Simulation summary

Calculations on Si–Si bond breaking by HF attack on Si(SiH₃)(OH)₂-SiH₃ in water (cluster model for Si) (no added explicit water, 1 mol L⁻¹ etchant, direct reaction path bypassing any adduct) with B3LYP-D4/C-PCM (remark: this method missed its lab check) yield a Gibbs energy rise at 25 °C (between the two points that set ωB97M-V's barrier) of 155.3 kJ/mol.
Calculations on aqueous Y-O scission with HF₂⁻ as the etching species (YF₂(H₂O)-OY(OH)₂(H₂O) cluster for Y₂O₃) (3 additional explicit water molecules, 1 M etchant, pathway in which the metal first binds the incoming group) with B3LYP-D4/C-PCM (remark: this method missed its lab check; another path, with a much lower barrier, may be taken instead; the metal has fewer neighbors than in many solids, so may react far more easily than its film; the metal may hold too few waters; ωB97M-V's barriers on metals are below measured ones; forms with a further bridge, which can be much lower, were left out) yield a Gibbs energy rise at 25 °C (between the two points that set ωB97M-V's barrier) of 34.0 kJ/mol.
Calculations on H₂O₂-mediated oxidation of the Si–Si bond of Si(OH)₃-Si(SiH₃)₂GeH₃ (a molecular model of SiGe) in water (reactants plus 3 explicit H2O, etchant conc. 1 M, multistep oxidative route) with B3LYP-D4/C-PCM (remark: this method missed its lab check) yield a Gibbs energy rise at 25 °C (between the two points that set ωB97M-V's barrier) of 85.7 kJ/mol.
With B3LYP-D4/C-PCM, we obtain for the aqueous cleavage of the Si-O bond of Si(OH)2-O in the ring Si(OH)2O(SiH2O)4 (a cluster model of SiO2) by F⁻ with NH4⁺ (3 further explicit waters, etchant at 1 mol/L, its parts already together, associative path) (remark: this method missed its lab check) a Gibbs energy rise at 25 °C (between the two points that set ωB97M-V's barrier) of 65.5 kJ/mol.